First-principles data

hydroxyl-terminated wurtzite ZnO(0001) with bridging OH at a surface density of 5.6 nm⁻², surface Zn atom (bonded to 3 O, and to S of the adsorbate; 1.4 Å below the adsorbate-free surface's top heavy atom) beside intact adsorbed H2S, adsorption density 0.92 nm⁻²
functional: PBEsol ΔSCF on r2SCAN+rVV10 geometries
remark: its lab check passed, but had no case like this; the slab has an unscreened polarization field; the slab's own field lowers the top's lines by roughly 0.2 eV against the substrate's; at best metastable, as a reacted form is lower; a bond of the surface opens
Zn 2p3/2 chemical shift referenced to the substrate's own Zn 2p3/2 line: 0.41 eV